compound & space group & system & functional & remark & result \\
\hline
W(110) (clean surface) & - & ordered monolayer of the carboxylic acid C12H24O2 (R-COOH → RCOO* + ½ H2, R = undecyl) & BEEF-vdW on rev-vdW-DF2 geometries & not checked against measurements; a small difference, which magnifies errors; at one density or more, a carboxylate has bent over, and binds through its carbon too & energy change per molecule added on taking the packing density from 3.54 to 4.04 per nm² (negative if energy is released) -3.7 eV \\
amorphous SiO2 surface bearing 4.1 OH groups per nm² & - & reaction O-[C4H12NSi]* + AlMe3 → O-AlMe2* + [C4H12NSi]Me (AlMe3 = trimethylaluminium) at a full inhibitor layer of bis(dimethylamino)dimethylsilane (bound by SiMe2(NMe2)2 + H* → SiC4H12N* + C2H7N; 2.1 per nm²), less one molecule per cell,, 1.45 nm² supercell, gas pressure 10 Pa & transition-state theory on r2SCAN+rVV10 & not checked against measurements; one patch of a glass that a learned potential made; the reference layer relaxed to a lower form; the slab has a lower form; with estimated vibrations & lg(r_net / s⁻¹) per site, competing pathways excluded, T = 150 °C -12.5; lg(r_net / s⁻¹) per site, competing pathways excluded, T = 250 °C -9.8; lg(r_net / s⁻¹) per site, competing pathways excluded, T = 350 °C -8.2 \\
OsYB2 & Pnma & geometry optimized at the r²SCAN level, axis convention b < a < c & r2SCAN & - & Fermi velocity averaged over the Fermi surface 2.36 ×10⁵ m/s \\
B at the P site of monolayer black phosphorus (free-standing) & - & - & r2SCAN+rVV10 with spin–orbit coupling & such values missed their lab check & (0/-) charge transition level above the VBM 1.16 eV; (0/-) charge transition level below the CBM -0.12 eV; (0/-1) charge transition level relative to the vacuum level -4.04 eV \\
hydroxylated MgO(111), with 13.1 bridging OH per nm² & - & band of the O-H stretch of OH bonded to three Mg (4 modes per cell) at the reacting site before the step O-H* + SiMe3(NMe2) → O-SiMe3* + HNMe2, 0.9 nm² cell & rev-vdW-DF2 & such values missed their lab check in r2SCAN+rVV10 & intensity-weighted ⟨ν̃_harm⟩ 3777 cm^-1 \\
β-Si3N4 & P63/m & C on Si's site next to interstitial H, net spin 1 μB at charge 0 and 0 μB at charge -1, in a metastable form at charge -1 & r2SCAN & one charge is never the lowest (negative U); it has rearranged away from the named sites; from an extrapolated curve; such barriers missed their lab check, and real ones can be far lower & classical barrier to hole trapping by the defect in charge state -1, from configuration-coordinate curves 0.50 eV \\
InAuLi2 & F-43m & - & r2SCAN + Boltzmann transport with electron-phonon scattering & this method missed its lab check on Hall coefficients for a constant mean free path & low-field Hall coefficient R0 at T = 295 K 1.40 ×10⁻¹⁰ m³/C; Hall mobility limited by electron-phonon scattering at T = 295 K 16 cm²/Vs \\
Sc- and Nb-codoped o-Hf0.5Zr0.5O2 (Pca2₁), Sc at 12.5% and Nb at 12.5% of the cation sublattice & - & zero pressure, single Hf12Zr12Sc4Nb4O64 SQS realization, uniform (no nucleation or domain walls) switching via Pbcm with through-plane O displacement past the cations & r2SCAN+rVV10 & not checked against measurements & ferroelectric switching energy barrier 132.4 meV per formula unit; energy of the switched state relative to the initial state, with the dopant sites unchanged 1.2 meV per formula unit; Psp (half the switching charge along c) 67.3 μC/cm² \\